one Re atom on defect-free freestanding single-layer 1T-PtS₂ by HSE06+rVV10 on r2SCAN+rVV10 geometries (remark: the same calculation in r2SCAN+rVV10 missed its lab check; may not be converged; at its deepest site the atom has taken the place of one Pt, which it pushed off) -> binding energy at the most stable site, relative to the free atom (positive = bound) 4.33 eV
CH2OH adsorbed on Ir(111) precovered with 3.9 CO per nm², 1.03 nm² cell by rev-vdW-DF2 (remark: this method missed its lab check on clean surfaces) -> formation energy relative to CH₄(g), H₂O(g) and H₂(g) 0.92 eV, adsorption energy difference from the bare surface (positive if weaker) 0.17 eV
the reaction Ru(Me-amd)2(CO)2* → Ru(Me-amd)(CO)2* + Me-amd* on Al-terminated RuAl(100) precovered with 22.3 Ru per nm², 1.61 nm² cell, Me-amd: N,N'-dimethylacetamidinate by RPBE//rev-vdW-DF2 (remark: the surface itself rearranges; the layer rearranges into a higher form than its reference, and a lower one may exist; the search may have missed a lower arrangement of the layer; no saddle, as the path falls straight to the products; the top lies below the separated reactants or products) -> barrier along the proposed path, relative to the gas-phase reactant -3.12 eV
SiHCl2 adsorbed on Si-terminated Mo3Si(110) precovered with 3.7 PF3 per nm², 1.35 nm² cell by r2SCAN+rVV10//rev-vdW-DF2 (remark: the same calculation in rev-vdW-DF2 missed its lab check on clean surfaces) -> formation energy relative to HCl(g), SiH₄(g) and H₂(g) -2.54 eV, adsorption energy difference from the bare surface (positive if weaker) 0.36 eV
a CuInP2S6-type monolayer of CuBiP2S6 in its polar form, the polar form is taken with its dipole pointing up, doped by two symmetric gates, carriers at 300 K, atoms held fixed by LDA (remark: not checked against measurements; rough if the carriers fill a light pocket) -> Fermi level position with respect to the VBM for 10×10¹³ holes/cm² -26 meV, Fermi level position with respect to the VBM for 3×10¹³ holes/cm² 24 meV, Fermi level position with respect to the VBM for 1×10¹³ holes/cm² 56 meV, EF − E_CBM at an electron doping of 1×10¹³ cm⁻² 0 meV, EF − E_CBM at an electron doping of 3×10¹³ cm⁻² 49 meV
tetragonal Ru₂Al₃ intermetallic (space group I4/mmm), Ir(Al), lowest-energy inequivalent site, rich limits bounded by the elemental phases or spontaneous vacancy formation, competing compounds not considered by RPBE on r2SCAN geometries (remark: not checked against measurements) -> defect formation energy of dissolved Ir, Ru-rich chemical potentials, bulk Ir reference 0.73 eV, defect formation energy of dissolved Ir, Al-rich chemical potentials, bulk Ir reference 1.86 eV
bare rutile GeO₂(110), ordered monolayer of the carboxylic acid C7H6O2 (R-COOH → RCOO* + H*, R = phenyl, H* on a surface anion), Γ = 3.74 molecules nm⁻², 2/cell by rev-vdW-DF2 (remark: this kind of calculation missed its lab check; sensitive to the slab's thickness; such tilts were far too large) -> average tilt of the tails away from the perpendicular to the surface 22.5 deg
amorphous phase of In-Ga-Zn-O with 1:2:1 cation stoichiometry, O atom (neighbours Ga at 1.85 Å (which has 4 O), Ga at 2.08 Å (5 O), In at 2.12 Å (5 O); 2.16 Å from the defect) at an O vacancy (charge +2; the missing O was bonded to 1 In and 3 Ga; nearest metals In at 2.0 Å, Ga at 2.3 Å, Ga at 2.3 Å, Ga at 2.6 Å and Ga at 3.4 Å) by r2SCAN with half a core hole (remark: such values missed their lab check; a learned potential made the glass; includes a lasting rearrangement of the glass) -> change in oxygen K-edge X-ray absorption onset energy from that of the same atom without the defect -0.59 eV, O K-edge absorption centroid shift relative to the same atom without the defect -0.47 eV
extra rhodium atom in amorphous SiO₂ with an OH content of one group per six Si atoms, q = 0, cell-to-cell mean by r2SCAN+rVV10 on r2SCAN geometries (remark: not checked against measurements; the glass is a bond-switching model; a lower path may be missing) -> effective migration barrier over 10 Å, measured from the lowest site 1.64 eV
amorphous GaZnO_x (Ga/Zn = 1/5), O atom (bonded to 4 Zn; 3.65 Å from the defect) at interstitial H (charge +1; as a hydroxyl; nearest metals Ga at 2.4 Å, Zn at 2.4 Å, Zn at 2.5 Å, Ga at 2.6 Å and Zn at 2.7 Å) by LAK on r2SCAN geometries (remark: such values missed their lab check; a learned potential made the glass) -> ¹⁷O quadrupole coupling C_Q (eQV_zz/h) -1.34 MHz
all-amorphous Al₂O₃-on-In₃GaZn₂O₈ stack, Al atom (bonded to 4 O at 1.74 to 1.80 Å; 4.0 Å from the defect's centre; 4.9 Å into the amorphous Al2O3 from the interface) at an O vacancy with added H (charge +3; 4.7 Å into the amorphous Al2O3 from the interface) in a stack by r2SCAN ΔSCF on HSE06 geometries (remark: atoms' shifts narrowly missed their lab check; one small model of the interface; includes a wider rearrangement of the stack; atoms move off their sites; the passivant doesn't stay bonded at the defect; the frozen core made Al's shifts 12% off in test molecules) -> Al 2p core-electron binding energy shift (ΔCEBE), zeroed at the interior average of the amorphous Al₂O₃ film without the defect 1.06 eV
polar o-ZrO₂ with 6.25% of the cations replaced by Ga and 1.56% of the O sites left vacant as compensation, (111) film, -1% biaxial strain, Zr₃₀Ga₂O₆₃ SQS cell, homogeneous polarization switching with polar and spacer layers interchanged by LDA (remark: not checked against measurements; the polar phase is strongly distorted) -> polarisation switching barrier 22.8 meV per formula unit, total energy change on polarization reversal with the dopant configuration frozen 20.4 meV per formula unit, switched charge density along c divided by two (Ps) 39.9 μC/cm2
bare rutile SnO₂(110), ordered monolayer of the carboxylic acid C12H25NO2 (R-COOH → RCOO* + H*, R = 11-aminoundecyl, H* on a surface anion) by optB88-vdW on rev-vdW-DF2 geometries (remark: not checked against measurements; sensitive to the slab's thickness; a small difference, which magnifies errors) -> energy change per molecule added on taking the packing density from 2.33 to 3.11 per nm² (negative if energy is released) -3.2 eV
Ta at the coincidence interface of Rh(111) with Ta-terminated WC-type TaN(0001), solute on an Rh site 3.3 Å from the interface, one per 1.00 nm², 16:13 cell match, 13.9° rotation, TaN strain 1.5% and 1.5% by r2SCAN (remark: not checked against measurements; an idealized interface, with no sites tried inside the TaN) -> energy change on moving the solute from a substitutional site in bulk Rh to the segregation site 0.24 eV
Si replacing Hf in the TiN(111)/m-HfO₂(001)/TiN(111) MIM stack, interface 1, 2.4 Å from the electrode's outermost plane, site with 6 O neighbours, 6.3×10¹³ per cm² by LAK (remark: one site in one model; the defect moves or rebonds away from this site; another form of the defect shifts it differently; only its sign was checked against measurements) -> ΔΦe, positive for increasing effective work function 0.23 eV
a shorted capacitor of polar (Pca21) Hf0.5Zr0.5O2 (111) between Ru(0001) electrodes, 6 cation planes thick, ordered alloy, hcp Ru strained to fit the film, abrupt single-domain model, polarization counted from cubic fluorite, with Hf in place of all the outermost cations at its top interface by TASK on r2SCAN+rVV10 geometries (remark: not checked against measurements) -> difference in average electron barrier height of the two interfaces (polarization up minus down) -0.02 eV
B diffusion along the coincidence interface of Ru(0001) with N-terminated TiN(111), matched at 16:13 surface cells, rotated by 13.9°, TiN strained by 0.3% and 0.3% by PBEsol (remark: the same calculation in r2SCAN missed its lab check; an idealized interface) -> sum of migration energy along [21̄1̄0] and any defect formation energy 1.96 eV, sum of migration energy along [011̄0] and any defect formation energy 1.96 eV, activation energy in the easiest direction minus the bulk value 0.15 eV, effective boundary activation energy with segregation, Qgb + E_seg, minus the bulk activation energy (lowest-Q direction) -1.01 eV
shorted capacitor of tetragonal (P4mm) BaTiO3 (001) between Ru(0001) electrodes, 11 cation planes thick, ending in BaO, hcp Ru strained to fit the film, single domain by PBEsol with a finer k-mesh on r2SCAN+rVV10 geometries (remark: the same calculation in HSE06 missed its lab check; an interface reacted) -> electron Schottky barrier height with polarization pointing away from the interface 0.45 eV, electron barrier height for polarization directed toward the interface 0.59 eV, φBp at the interface where P points from the electrode into the film 1.37 eV, hole barrier Φh at the interface with positive bound polarization charge 1.23 eV
fluorinated m-ZrO₂(1̄11), F areal density 18.0 × 10¹⁴ cm⁻², reaction Zr* + NMe3(g) → Zr(NMe3)* at a top Zr atom (originally bonded to 6 F; already out on the surface, 6.4 Å from its lattice site), after surface restructuring, in a cell of 1.33 nm² by ωB97M-V//r2SCAN+rVV10 (remark: not checked against measurements; the surface has many rebuilt forms, and lower ones may exist; the surface is metastable, as it has a lower form) -> ΔE_rxn for the ligand-uptake step -1.94 eV
a-InGaZnO₄ with 6.9 surface OH sites per nm², band of the rock of SiH2 bonded to N and O (one mode per cell) at the reacting site before the step O-SiH2(NEt2)* + H2O → O-SiH2(OH)* + HNEt2 (earlier: SiH2(NEt2)2 binds at O-H and loses NEt2 as HNEt2), supercell cross-section 1.2 nm² by PBEsol (remark: not checked against measurements; one small patch, and a learned potential made the glass; rough, from few k-points) -> infrared band strength per cell, summed over the two in-plane axes 18 km/mol
amorphous InZnO_x (In/Zn = 5/1), O atom (bonded to 3 In at 2.12 to 2.27 Å), defect-free, melt-quenched sample 4 by HSE06 on r2SCAN geometries (remark: such values missed their lab check; a learned potential made the glass) -> ¹⁷O quadrupole coupling C_Q (eQV_zz/h) 5.05 MHz
HfO2 (space group Pca21), Sc on Hf's site, charge +1, spin 1, about C1 symmetry, nucleus: Hf with 7 O at 2.02 to 2.25 Å, 2.25 Å from the atom with the most spin by r2SCAN on HSE06 geometries (remark: a lower, rearranged state exists; the electron may be partly the host's own; the isotropic part lacks core polarization) -> A_iso(¹⁷⁷Hf) -7.64 MHz, axial part (A∥ − A_iso)/2 of the ¹⁷⁷Hf hyperfine tensor 0.36 MHz
α-Ge, C(Ge)-V(Ge) pair, at the measured lattice, charge -3, spin 1/2, about Cs symmetry, nucleus: Ge with 4 Ge at 2.44 to 2.48 Å, 3.55 Å from the atom with the most spin by HSE06 -> integrated spin magnetization in the atom's Voronoi volume 0.040 electrons, atomic s spin population ρs (PAW sphere) 0.004 electrons, Np↑ − Np↓ in the atom's PAW sphere 0.023 electrons
a-HfAl₂O₅, reaction Al-O + H2 → Al-H + H-O of one molecule with one Al-O bond, one site selected for a low-lying product, d(Al–O) = 1.73 Å, ∠Al–O–Al = 116° and 125° involving this bond, attacked Al with 4 O neighbors, leaving O with 3 Al by r2SCAN+rVV10 (remark: this method missed its lab check on reaction energies; a learned potential made the glass; other bonds change too; the search is unsure in glasses with a metal; the attacked bond doesn't fully break) -> reaction Gibbs energy at 25 °C and 1 bar partial pressure of each gas 1.18 eV, reaction Gibbs energy at 400 °C and 1 bar partial pressure of each gas 1.67 eV, reaction Gibbs energy at 900 °C and 1 bar partial pressure of each gas 2.34 eV